[r2SCAN] 4H-SiC [P63mc], Ga on Si's site next to interstitial C, 4H polytype, charge 0, Cs symmetry: bond length C-C (at the defect) = 1.285 Å, net spin moment = 1 μB